DFT results

Crystal & Symmetry & Functional & Calculated least direct gap [eV] \\
\hline
SbSeI & Pnma & r2SCAN+rVV10, corrected for spin-orbit coupling & 1.51 \\